Within r2SCAN+rVV10, LaCuBr₄ [C2/c, No. 15] is found to have a hole effective mass m_h* at 3° from [100] of 1.3 m0, a hole effective mass at 3° from the normal to the ab plane of 2.6 m0 and a hole effective mass along b of 3.2 m0. PdPt₃Cu₂ [P3̄m1, No. 164] was studied in r²SCAN, where its Pd 4d contribution to N(E_F) in states per eV per Pd atom equals 1.30, its Pt 5d contribution to N(E_F) in states per eV per Pt atom equals 0.81 and its Cu 3d contribution to N(E_F) in states per eV per Cu atom equals 0.26. Within r2SCAN+rVV10, LaSn₂Sb₂ [Cmcm, No. 63] is found to have a reflection dip wavelength λ_dip of 400 nm and a reflectance at the dip of 58 %. K₄Ge₂O[B₄O₈(OH)]₂ [C2/c, No. 15] was studied in r²SCAN, where its average Bader charge of K equals 0.89 e, its average Bader charge of Ge equals 2.51 e, its average Bader charge of H equals 0.63 e, its average Bader charge of B equals 2.42 e and its average Bader charge of O equals -1.54 e.